First-principles data

According to r2SCANh, of the electrons alone, at long wavelengths, orthorhombic lutetium tungstate [Pbcn] has a Δn of 0.019 and a n of 1.631.
According to r2SCAN meta-GGA, the (101) surface plane of tetragonal Li3Mg4Ni [P4/mmm] has an E_vac − EF of 3.04 eV.
At the HSE06 with spin-orbit coupling where it matters, at 300 K level, CuAl3P2Se2 [P-4m2] shows a HSE06 hole DOS mass of 1.30 m_e.
At the r2SCAN meta-GGA level, the (010) surface plane of monoclinic Mg4CuIn [C2/c] shows an E_vac − EF of 3.81 eV.
At the r2SCAN with the coupling to phonons level, trigonal ZnAl2 [P-3m1] shows a r2SCAN electronic specific heat coefficient γ, including any spin-orbit correction of 3.57 mJ/(mol K²).
At the r2SCAN meta-GGA level, orthorhombic LiNbN2 [Pnma] shows a shear modulus of 63 GPa and an elastic modulus of 160 GPa.
At the r2SCAN meta-GGA level, monoclinic Cu2ZnSnSeS3 [Cm] shows a r2SCAN-BTE phonon thermal conductivity at 300 K, maximised over all directions of 8.84 W/m-K.
At the HSE06 hybrid DFT level, BaH2 [Pnma] shows a computed smallest valence-to-conduction band separation at the same k-point of 4.41 eV.